Computed values

1. rutile (O2Ti), Vac_{Ti} defect, charge -3, spin 1/2, about C1 symmetry, nucleus: Ti with 6 O at 1.86 to 2.11 Å, 3.2 Å from the atom with the most spin: DD-PBE0 on HSE06 geometries (remark: this charge is never the stable one) isotropic hyperfine parameter a for ⁴⁷Ti 0.79 MHz, dipolar hyperfine constant T for ⁴⁷Ti (A∥ = a_iso + 2T) -0.15 MHz, nuclear quadrupole coupling constant C_Q of ⁴⁷Ti -14.2 MHz, N↑ − N↓ in the atom's Voronoi cell -0.001 electrons